Computed values

Formula, Space group, Case, Functional, D(E) averaged from about 0.4 eV below to about 0.4 eV above E_F [states/eV per atom]
Al4Ir5Ta, P4/mmm, "neutral point defect Al(Ir) (8-fold site), 40-atom supercell", DFT (r2SCAN), 0.224
ThSi2-type YSi2, -, -, rev-vdW-DF2, 0.432
Sc3Pt2Au, P4/mmm, "neutral Au-on-Pt antisite, 24-atom cell", TM, 0.672
AuGa, Pnma, -, TPSS, 0.257